(010)-oriented Pb2Sn2SeTe3 surface (#12), 11.1 Å thick film by DFT (PBEsol) → surface formation energy 0.42 J m⁻²
(100)-oriented SrRhGa surface (#129), 17.4 Å thick film by r2SCAN+SOC (remark: doubtful: it includes the strain energy of another functional's geometry) → surface formation energy 1.02 J m⁻²
(110)-oriented In8Sn3 surface (#12), 8.7 Å thick film by HSE06 hybrid DFT (remark: doubtful: it includes the strain energy of another functional's geometry) → surface formation energy 0.34 J m⁻²
(100)-oriented Si7C surface (#121), 7.8 Å thick film by Tersoff (force field) → surface formation energy 2.25 J m⁻²